Computed values

With r2SCAN+rVV10, we obtain for CsTlF3 (space group C2/m) an average volume per atom of 21.2 Å³ per atom. With r2SCAN+rVV10, we obtain for Tl₃SbS₄ (space group #2) a conduction-band effective mass of 0.40 mₑ.